Formula	Symmetry	Case	Method	Remark	Result
Hg2Ga3AlIn2	Immm	-	HSE	-	D(E) averaged from about 0.2 eV below to about 0.2 eV above EF 0.341 states/eV per atom
PtCoO2	R-3m	+3.38% shear strain between [1-100] and [0001]	HISS	-	D(E) averaged from about 0.2 eV below to about 0.2 eV above EF 0.053 states/eV per atom; E_strain 3.480 meV per atom; shear stress 3.276 GPa
dimanganese boride (Mn2B)	I4/mcm, No. 140	-	WC	-	D(E) averaged from about 0.2 eV below to about 0.2 eV above EF 0.818 states/eV per atom
Ti3Sn	P63/mmc	on the lattice of Hf3Sn	GGA-PBEsol	-	D(E) averaged from about 0.2 eV below to about 0.2 eV above EF 1.443 states/eV per atom
NbMnS4	P2/m, No. 10	-	LDA	doubtful: it relaxed to a cell whose proportions differ from the given one's by over 8%	D(E) averaged from about 0.2 eV below to about 0.2 eV above EF 0.483 states/eV per atom; spin polarisation in the vicinity of the Fermi level -32.15 %; largest single-site spin moment (m_max) 1.757 μ_B
AlB2-type tantalum diboride	-	-	LDA	-	D(E) averaged from about 0.2 eV below to about 0.2 eV above EF 0.314 states/eV per atom; mean Fermi velocity ⟨vF⟩ 9.181 10⁵ m/s
ordered LaGe0.25Si0.75	Pmm2, No. 25	+1.5% biaxial strain in the (001) plane, other dimensions held	HSE	-	D(E) averaged from about 0.2 eV below to about 0.2 eV above EF 0.665 states/eV per atom; E_strain 6.305 meV per atom; avg. in-plane stress (+ = tension) 2.574 GPa
SnAlTi4C2	P-6m2, No. 187	-	r²SCAN	-	D(E) averaged from about 0.2 eV below to about 0.2 eV above EF 0.339 states/eV per atom
beta-manganese monoboride	-	-	AM05	-	D(E) averaged from about 0.2 eV below to about 0.2 eV above EF 0.611 states/eV per atom; spin polarisation in the vicinity of the Fermi level 32.09 %; largest single-site spin moment (m_max) 1.782 μ_B
RhCoCl6	R-3, No. 148	-	r²SCAN	-	D(E) averaged from about 0.2 eV below to about 0.2 eV above EF 0.613 states/eV per atom; spin polarisation in the vicinity of the Fermi level -61.94 %; largest single-site spin moment (m_max) 2.629 μ_B
MoSn2Se2Te4	P3m1, No. 156	-	LDA	-	D(E) averaged from about 0.2 eV below to about 0.2 eV above EF 0.486 states/eV per atom
Al5Ir2Nb	I4/mmm, No. 139	-	revTPSS	-	D(E) averaged from about 0.2 eV below to about 0.2 eV above EF 0.126 states/eV per atom
NiPtIrSi3	Pmm2, No. 25	on the lattice of CoPtNiSi3	GGA-PBEsol	-	D(E) averaged from about 0.2 eV below to about 0.2 eV above EF 0.462 states/eV per atom
Sn2PdY	P4/nmm, No. 129	-	optPBE-vdW	-	D(E) averaged from about 0.2 eV below to about 0.2 eV above EF 0.525 states/eV per atom
Ti4WN5	I4/mmm	-	SCAN+rVV10	-	D(E) averaged from about 0.2 eV below to about 0.2 eV above EF 0.437 states/eV per atom
Zn4Co3Fe	P4/mmm, No. 123	-3% biaxial strain in the (001) plane	r²SCAN	doubtful: the run may have ended in a false, metastable or unconverged electronic or spin state	D(E) averaged from about 0.2 eV below to about 0.2 eV above EF 0.711 states/eV per atom; spin polarisation in the vicinity of the Fermi level -59.16 %; largest single-site spin moment (m_max) 2.687 μ_B; E_strain 23.18 meV per atom; avg. in-plane stress (+ = tension) 2.224 GPa